First-principles data

When Al substituting for Mg in MgBrAt [C2/m] (1 in 12) is calculated with DSH, the theoretical gap between the highest occupied and lowest unoccupied levels is 1.833 eV, the total spin moment per cell is 1 μ_B and the maximum atom-resolved spin moment is 0.321 μ_B. We ran DFT-PBEsol on C incorporated on the Ge sublattice (site 3 of 5) in ordered Ge0.3125Si0.6875 [#156] (1 of 20 replaced) and found that its theoretical gap between the highest occupied and lowest unoccupied levels is 0.000 eV. When a neutral missing Ti atom in titanium aluminum oxide (Ti6Al2O) [#225] (supercell size: 36 atoms) is calculated with AM05, the theoretical gap between the highest occupied and lowest unoccupied levels is 0.000 eV. When a neutral missing F atom in potassium iridium fluoride (K2IrF6) [#164] (supercell size: 27 atoms) is calculated with DFT-HSE06, the theoretical gap between the highest occupied and lowest unoccupied levels is 0.555 eV, the total spin moment per cell is 2 μ_B and the maximum atom-resolved spin moment is 0.787 μ_B. When a neutral missing P atom (site 2 of 2) in In6P2As3Sb [#1] (supercell size: 24 atoms) is calculated with DFT-HSE06, the theoretical gap between the highest occupied and lowest unoccupied levels is 0.000 eV. We ran DFT-PBEsol on As incorporated on the P sublattice in ScPSe [#129] (25% As-doped) and found that its theoretical gap between the highest occupied and lowest unoccupied levels is 0.000 eV. We ran DFT-HSE06 on a neutral missing O atom (next to 1 Ga) in strontium ruthenium gallium oxide (Sr4RuGaO8) [#65] (supercell size: 28 atoms) (remark: not the ground state) and found that its theoretical gap between the highest occupied and lowest unoccupied levels is 1.589 eV, its total spin moment per cell is 4 μ_B and its maximum atom-resolved spin moment is 1.288 μ_B. When P substituting for Sb in In3Ga3As5Sb [Pmm2] (1 in 4) is calculated with optB88-vdW, the theoretical gap between the highest occupied and lowest unoccupied levels is 0.019 eV. When Pb incorporated on the In sublattice in AgInSTe [#24] (1 of 8 replaced) is calculated with WC, the theoretical gap between the highest occupied and lowest unoccupied levels is 0.000 eV. We ran DFT-HSE06 on Rh incorporated on the Ti sublattice in monoclinic Ba2TiO4 (1 of 4 replaced) and found that its theoretical gap between the highest occupied and lowest unoccupied levels is 2.093 eV, its total spin moment per cell is 1 μ_B and its maximum atom-resolved spin moment is 0.488 μ_B. When Sb incorporated on the N sublattice (site 2 of 4) in Ga5AlN4As2 [#8] (1 of 12 replaced) is calculated with DFT (LDA), the theoretical gap between the highest occupied and lowest unoccupied levels is 0.000 eV. When S incorporated on the Ga sublattice in gallium telluride (Ga2Te5) [#87] (1 of 8 replaced) is calculated with MN15, the theoretical gap between the highest occupied and lowest unoccupied levels is 1.467 eV, the total spin moment per cell is 0.999 μ_B and the maximum atom-resolved spin moment is 0.546 μ_B. We ran DFT-HSE06 on Hf incorporated on the Sc sublattice (site 4 of 4) in yttrium scandium aluminum nitride (YSc4AlN6) [#6] (1 of 16 replaced) and found that its theoretical gap between the highest occupied and lowest unoccupied levels is 0.000 eV. When Sn incorporated on the P sublattice (next to 1 Al and 3 In) in In3Al2NP4 [#8] (1 of 12 replaced) is calculated with rev-vdW-DF2, the theoretical gap between the highest occupied and lowest unoccupied levels is 0.000 eV. When Se incorporated on the As sublattice in chalcopyrite ZnSnAs2 (1 of 16 replaced) is calculated with DFT-PBEsol, the theoretical gap between the highest occupied and lowest unoccupied levels is 0.000 eV. When neutral Co at an interstitial site in B1 InN (supercell size: 32 atoms) is calculated with N12 (remark: doubtful: the moment doesn't fit the electron count, so bands are partly filled on this k-mesh), the theoretical gap between the highest occupied and lowest unoccupied levels is 0.000 eV. When a neutral Cd interstitial in cadmium mercury zinc sulfide (CdHg2Zn3S6) [#156] (supercell size: 48 atoms) is calculated with DFT (LDA), the theoretical gap between the highest occupied and lowest unoccupied levels is 0.057 eV. When Se incorporated on the Br sublattice in HfCl2Br2 [#13] (1 of 12 replaced) is calculated with PBE0, the theoretical gap between the highest occupied and lowest unoccupied levels is 2.407 eV, the total spin moment per cell is 1 μ_B and the maximum atom-resolved spin moment is 0.581 μ_B. We ran WC on Pb substituting for Ga in Ga4As3Sb [I-42m] (1 in 20) and found that its theoretical gap between the highest occupied and lowest unoccupied levels is 0.000 eV. When P substituting for O in BaLu2O4 [I41/amd] (1 in 16) is calculated with DSH, the theoretical gap between the highest occupied and lowest unoccupied levels is 2.482 eV, the total spin moment per cell is 1 μ_B and the maximum atom-resolved spin moment is 0.609 μ_B. We ran evGW0@r2SCAN on P substituting for S in KN2O2SF5 [P21/m] (1 in 4) and found that its theoretical gap between the highest occupied and lowest unoccupied levels is 4.524 eV. When P incorporated on the Hg sublattice in mercury telluride (HgTe) [#154] (1 of 12 replaced) is calculated with DFT-HSE06, the theoretical gap between the highest occupied and lowest unoccupied levels is 0.000 eV. We ran GW (G0W0@HSE06) on stannite Cu2CdSnS4 [I-42m] and found that its theoretical gap between the highest occupied and lowest unoccupied levels is 0.694 eV. We ran DFT-HSE06 on Si incorporated on the O sublattice in gadolinium vanadium oxide (GdVO4) [#141] (1 of 24 replaced) and found that its theoretical gap between the highest occupied and lowest unoccupied levels is 1.401 eV, its total spin moment per cell is 44 μ_B and its maximum atom-resolved spin moment is 6.953 μ_B. We ran DFT-HSE06 on W substituting for Cu in Cu2HgSnTe4 [I-42m] (1 in 8) and found that its theoretical gap between the highest occupied and lowest unoccupied levels is 0.000 eV. We ran DFT-PBEsol on La incorporated on the Ba sublattice (next to 4 Cl and 2 Si) in Ba4SiCl4 [#12] (1 of 12 replaced) and found that its theoretical gap between the highest occupied and lowest unoccupied levels is 0.000 eV and its theoretical largest energy gap near the Fermi level is 0.314 eV. When Ba4Sr2O5N [#15] (far configuration) is calculated with B3LYP, the theoretical gap between the highest occupied and lowest unoccupied levels is 2.604 eV, the total spin moment per cell is 2 μ_B and the maximum atom-resolved spin moment is 0.832 μ_B. When Ti incorporated on the Sc sublattice (site 1 of 3) in ordered Sc0.5Al0.5N [#99] (1 of 12 replaced) is calculated with DFT-HSE06, the theoretical gap between the highest occupied and lowest unoccupied levels is 0.000 eV. When neutral antisite Pb on the Bi sublattice (site 2 of 3) in PbBi3Fe3TiO12 [#1] (supercell size: 40 atoms) is calculated with DFT-PBEsol (remark: not the ground state; doubtful: the cell isn't fully relaxed), the theoretical gap between the highest occupied and lowest unoccupied levels is 0.000 eV. When neutral H at an interstitial site in sodium iron oxide (Na4FeO3) [#9] (supercell size: 48 atoms) is calculated with DD-RSH-CAM, the theoretical gap between the highest occupied and lowest unoccupied levels is 1.180 eV, the total spin moment per cell is 23 μ_B and the maximum atom-resolved spin moment is 3.810 μ_B. When a neutral Zn interstitial in Cd5ZnS2Te4 [#6] (supercell size: 24 atoms) is calculated with DFT-HSE06 (remark: doubtful: the k-points may have missed a band edge, or a crossing of bands), the theoretical gap between the highest occupied and lowest unoccupied levels is 0.479 eV. When Sb incorporated on the Te sublattice (site 1 of 4) in Cd6HgSe3Te4 [#44] (1 of 8 replaced) is calculated with DFT-HSE06, the theoretical gap between the highest occupied and lowest unoccupied levels is 0.000 eV.